Simulation summary

BaCrSb2 (I4/mmm), -0.75% uniaxial strain along [001] by PBEsol → volume 28.4 Å^3/atom
TiSn3S8 (Pm) by rev-vdW-DF2 → a-axis lattice constant 6.340 Å, unit-cell edge length b 3.614 Å, cell parameter along the c axis 11.62 Å, density ρ 4.118 g/cm^3, average distance from each atom to its closest neighbor 2.529 Å, β (conventional cell) 90.53 °
CoTe (P63/mmc) by rSCAN (remark: doubtful: it includes the strain energy of another functional's geometry) → formation energy 0.05 eV per atom; vs measured: formation enthalpy -38 kJ/mol (298 K)
GeSb2Te4, 2D sheet by LDA (remark: doubtful: it includes the strain energy of another functional's geometry) → formation energy -0.03 eV per atom
CdZn3O4 (Cm), -2% biaxial strain in the (100) plane by PBEsol → E(ε) − E(0) 5.803 meV per atom, half-trace of the in-plane stress tensor (compression negative) -3.487 GPa
SiO2 (I41/amd), under uniaxial strain of -2.4% in the [100] direction by BKS (force field) → E(ε) − E(0) 8.167 meV per atom, axial stress under uniaxial loading (tensile positive) -13.46 GPa
In3As2Sb (I-4m2) by LDA → volume 29.1 Å^3/atom
WMoTe4 (P-6m2) by r2SCAN → average electron effective mass 0.48 m0
WTe2, sheet by LAK → ionisation energy 4.68 eV
Pt5InP (P4/mmm) by PET-OMat-S (machine-learned potential) → volume 16.1 Å^3/atom
AuScAg2 (Fm-3m) by PBEsol → volume 17.5 Å^3/atom
LaCuOS (P4/nmm), (110) plane strained biaxially by +1.5%, remaining dimensions unchanged by PET-OMat-S (machine-learned potential) → E(ε) − E(0) 4.196 meV per atom, half-trace of the in-plane stress tensor (compression negative) 2.556 GPa
Pb3ZrHf2O9 (Pm) by HSE06 → calculated min. direct gap 3.944 eV
VTaNbC3 (I4mm) by SevenNet-l3i5 (machine-learned potential) → formation energy -0.51 eV per atom
Hf2ZrNbO8 (Pmm2) by PBEsol → volume 10.8 Å^3/atom
AgCuTcCl6 (R3) by r2SCAN+SOC (remark: doubtful: it includes the strain energy of another functional's geometry) → formation energy -0.71 eV per atom
SnSiO4 (Cmmm), biaxially strained by +0.75% in the (001) plane by HSE06@PBE → calculated Eg 3.54 eV
CdI2, 2D sheet, biaxial in-plane strain ε = +2.25% by PET-OMat-S (machine-learned potential) (remark: without LO-TO splitting) → highest phonon wavenumber at q = 0 (without LO–TO splitting) 130 cm⁻¹
InGaAl3As5 (R3m), +1.5% biaxial strain in the (0001) plane by PBE (remark: doubtful: the gap is so narrow that the bands may be inverted) → hole eff. mass (directional harmonic avg.) 0.108 m0
ZrTi3Si4 (Pmm2) by r2SCAN (remark: doubtful: it includes the strain energy of another functional's geometry) → formation energy -0.50 eV per atom
AlBN2 (Amm2), at 1 GPa by r2SCAN0 → calculated Eg 4.57 eV
Zr5Al2C3 (R-3m) by PET-OMat-S (machine-learned potential) → elastic stiffness c44 86.95 GPa, Poisson's ratio (Hill) 0.212, isotropic aggregate VP 6.803 km/s, isotropic aggregate VS 4.112 km/s, elastic Debye temperature θD 530.9 K
zinc-blende SiGe (F-43m) by PBEsol → volume 21.4 Å^3/atom
NaBiZr2O6 (P4/mmm) by MACE-MPA-0+D3(BJ) (machine-learned potential) → volume 14.2 Å^3/atom